{"formula": "diamond cubic silicon", "sg": "Fd-3m", "case": "Os interstitial defect, charge 0, spin 1, about Td symmetry, nucleus: Si with 4 Si at 2.35 to 2.36 Å, 8.17 Å from the atom with the most spin, mean of 12 alike", "xc": "r2SCAN on HSE06 geometries", "remark": "the isotropic part lacks core polarization", "isotropic part of the ²⁹Si hyperfine tensor [MHz]": -1.76, "axial component b of the ²⁹Si hyperfine tensor (A∥ = a + 2b) [MHz]": -0.20}